DFT results

With r2SCAN+D3(BJ), we obtain for an ultrathin sheet of ZrHf4Se10 in C2/m, monoclinic (2 layers) an IP of 5.9 eV.
Calculations on an ultrathin sheet of TiMnSe3 in R3m, rhombohedral (1 layer) with DFT (LDA) (remark: not the ground state) yield a magnetization M of 0.9 μB per atom.
With DFT-PBE, we obtain for the (101) surface of TiSb2 in I4/mcm (6.6 Å film) a DOS within ~0.2 eV of EF of 0.695 states/eV per atom.
With DFT (r2SCAN), we obtain for the (10-10) surface of PtMn3 in P63/mmc, hexagonal (8.9 Å film) (remark: doubtful) a γ_surf of 2.7 J/m^2.